Calculations on AuAgRb2H6 (#139) with HLE16 yield a theoretical widest gap near the Fermi level of 2.544 eV and a theoretical gap between filled and empty levels of 2.544 eV.
Calculations on ZnCsBr3 (#12) with r²SCAN yield a theoretical band gap of 4.36 eV.
Calculations on the (10-10) surface of GaIn2Mg3Ca3 (#189) (13.7 Å film) with r²SCAN yield a surface energy of 0.90 J/m².
Calculations on a substitutional P impurity at the Se site in AlInSe2 (#140) (1 in 16) with TM yield a density of states within about 0.4 eV of the Fermi level of 0.208 states/eV per atom.
With PET-OMAD-S (machine-learned potential), we obtain for a substitutional Sn impurity at the Si site in RhRuMgSi (#216) (1 in 8) a substitution energy of 1.13 eV.
Calculations on InAl2B2As5 (R3m) with PBEsol yield a volume of 20.0 Å³ per atom.
Calculations on the (110) surface of PuK2Cl6 (#12) (17.6 Å film) with LDA+U yield a largest spin moment on one atom of 4.000 μB.
With PBE0, we obtain for AlGa2As2Sb (#6) a theoretical widest gap near the Fermi level of 1.748 eV and a theoretical gap between filled and empty levels of 1.748 eV.